First-principles data

BeAl₁₄SiC₁₂ (Cm, no. 8)
functional: SCAN
magnetic moment: 0.00 μB per atom

Sn2Nb2O7 (I-42d)
functional: DFT (r2SCAN)
atomic volume: 13.7 Å³/atom